Formula	Case	Theory	Remark	Barrier height ΔE‡ above the adsorbed pre-reaction complex [eV]	E_TS (relative to separated reactants) [eV]	E_a,rev (from adsorbed products) [eV]	Effective barrier (largest energy rise from an earlier to a later state along the pathway, including desorption) [eV]
α-quartz SiO2(0001) (bare, siloxane-bridged surface, no silanols)	etch step (*O)3SiF + HF(g) + NH3(g) → (*O)2SiF2 + *OH + NH3(g) (HF breaking the Si-O back bond, with NH3 as the proton's relay; once the site has reacted with 1 HF), in-plane cell area of 1.44 nm²	HSE06-D3(BJ)//r2SCAN+rVV10 with a ωB97M-V cluster correction	r2SCAN+rVV10 missed its lab check on barriers	0.31	-0.59	0.14	0.68